CrZn8 [I4/mmm] by DFT-r2SCAN -> interband part of Im ε(ω) at a photon energy of 0.5 eV 55, interband part of Im ε(ω) at a photon energy of 0.75 eV 53, interband part of Im ε(ω) at a photon energy of 1 eV 60, interband part of Im ε(ω) at a photon energy of 1.25 eV 53, interband part of Im ε(ω) at a photon energy of 1.5 eV 42, interband part of Im ε(ω) at a photon energy of 2 eV 25
yttrium nickel silicide (YNi₄Si) [Cmmm, No. 65] by DFT-r2SCAN (remark: metallic, and in good metals electrons carry most of the heat) -> κe (Wiedemann–Franz, 300 K) 49 W m-1 K-1, Pugh ratio (K/G) 2.15, longitudinal sound velocity 6.12 km s⁻¹, speed of sound (transverse waves) 3.28 km s⁻¹, mean sound speed 3.66 km s⁻¹, Debye temperature 460 K, amorphous limit of the lattice thermal conductivity 1.3 W m-1 K-1
intermetallic Pt₂Au₃ [R3̄m, No. 166] by DFT-r2SCAN -> real permittivity ε′ at 633 nm -12, ε″(633 nm) 16
intermetallic Sr₂AgZn₆Al [C2/m, No. 12] by DFT-r2SCAN -> bare intraband plasma frequency ħω_p 3.69 eV, minimum Drude plasma frequency over polarization directions 2.66 eV, ħω of the lowest plasmon 10.44 eV, plasmonic figure of merit −ε′/ε″ at 633 nm 0.62, solar-weighted absorptance of an optically thick sample 32 %, luminous transmittance T_lum for a 10 nm thin film 27 %
CaY2SnO6 [R3] by DFT-r2SCAN -> Y 4d orbital occupancy per atom 1.2, occupied Y 4d band center relative to the valence band maximum -1.94 eV, Sn 5s orbital occupancy per atom 0.7, occupied Sn 5s band center relative to the valence band maximum -6.56 eV, Sn 5p orbital occupancy per atom 0.9, occupied Sn 5p band center relative to the valence band maximum -3.05 eV
Cu3 F3 Mo1 O3 [R3, No. 146] by r2SCAN shifted to the HSE06 gap -> refractive index extrapolated to infinite wavelength 2.73, ion-clamped dielectric constant 7.46, refractive index at 589 nm 4.06, long-wavelength Δn 0.610, birefringence (λ = 589 nm) 1.174, direct absorption onset at α = 1 μm⁻¹ 1.92 eV
RbZnPuF6 [Imma] by r2SCAN+U -> depth of the other spin channel's band edge below the valence band maximum 2.30 eV, fully spin-polarised energy range at the bottom of the conduction band 0.91 eV
Na4ThNp3S8 [R-3m] by DFT-r2SCAN -> mean Bader effective charge QB of Na 0.87 e, mean Bader effective charge QB of Th 2.25 e, mean Bader effective charge QB of Np 1.80 e, mean Bader effective charge QB of S -1.39 e
Ba2CuMgSb2F14 [P-1] by r2SCAN+U -> depth of the other spin channel's band edge below the valence band maximum 0.02 eV, fully spin-polarised energy range at the bottom of the conduction band 2.60 eV
indium titanium niobium oxide (InTiNbO₆) [P3̄1c, No. 163] by DFT-r2SCAN -> formation energy -2.74 eV atom⁻¹
C₉H₁₇NO₃ [P2₁, No. 4] by r2SCAN+rVV10 -> main component Vzz of the EFG tensor at N -6.42 ×10²¹ V/m², η of the EFG at N 0.31, N quadrupolar coupling constant CQ (absolute value) 3.17 MHz, highest zero-field quadrupole resonance frequency of the N nuclei 2.63 MHz
Cu2 Ge1 Nb2 Si1 [P4mm, No. 99] by DFT-r2SCAN -> real permittivity ε′ at 633 nm 4.6, ε″(633 nm) 23
KNaIn2Br6 [R3] by r2SCAN+rVV10 -> occupied Br 4p band center relative to the valence band maximum -2.38 eV
At1 Bi1 Ca1 O2 [I4mm, No. 107] by r2SCAN shifted to the HSE06 gap -> calculated energy difference ΔE (absorption onset minus band gap) 0.46 eV, direct absorption onset at α = 10 μm⁻¹ 3.27 eV, absorption coefficient at 589 nm from direct transitions 0.00 per μm, ideal solar cell efficiency η (thickness L = 0.5 μm, direct absorption) 11.8 %
calcium rhodium iridium antimonide (Ca₂RhIr₃Sb₄) [P4̄m2, No. 115] by DFT-r2SCAN -> volume per atom 21.4 A^3/atom
Cu6TaVSe8 [P-4m2] by DFT-r2SCAN -> ab-plane hole mass 0.82 m_e, hole effective mass along the c axis 0.76 m_e
intermetallic HfZrFeNi [F4̄3m, No. 216] by DFT-r2SCAN -> interband part of Im ε(ω) at a photon energy of 3 eV 13, interband part of Im ε(ω) at a photon energy of 5 eV 13
gadolinium boride (GdB₁₂) [Fm3̄m, No. 225] by DFT-r2SCAN -> modulus of rigidity (G) 213 GPa, modulus of elasticity in tension 483 GPa, lateral contraction ratio ν 0.14, ρ 4.50 g/cc, modulus of hydrostatic compression 221 GPa, universal elastic anisotropy index 0.18 [experimental value: density 4.475 g/cm³ (cubic, theoretical density)]
sodium gadolinium titanium oxide (NaGdTiO₄) [P4/nmm, No. 129] by DFT-r2SCAN -> O 2p orbital occupancy per atom 4.9, occupied O 2p band center relative to the valence band maximum -2.02 eV
Ca3Au9Ga2 [Pnnm] by DFT-r2SCAN -> Fermi-level DOS projected onto Ca 3d orbitals (per eV per Ca atom) 0.28, Fermi-level DOS projected onto Au 5d orbitals (per eV per Au atom) 0.071, Fermi-level DOS projected onto Ga 4s orbitals (per eV per Ga atom) 0.079, Fermi-level DOS projected onto Ga 4p orbitals (per eV per Ga atom) 0.55
intermetallic La₄Pt₅Au₂ [P2/m, No. 10] by DFT-r2SCAN -> Drude plasma frequency 3.34 eV, rms band velocity at the Fermi level 4.90 ×10⁵ m/s, resistivity–mean free path product (ρλ) 23.2 ×10⁻¹⁶ Ω m², minimum plasma frequency 3.19 eV, ωp,max 3.59 eV, product of resistivity and electron mean free path along the most favourable axis 19.6 ×10⁻¹⁶ Ω m²
intermetallic Zr₂Nb [P4/nmm, No. 129] by DFT-r2SCAN -> formation energy 0.07 eV atom⁻¹
intermetallic Ir₂MoIn [P4/mmm, No. 123] by DFT-r2SCAN -> In 5p orbital occupancy per atom 2.2, barycentre of the filled part of the In 5p band referenced to the Fermi energy -4.78 eV
FrTlH [R-3m] by r2SCAN+rVV10 -> nearest-neighbour bond length d(Tl–H) 2.01 Å, nearest-neighbour bond length d(Fr–H) 3.14 Å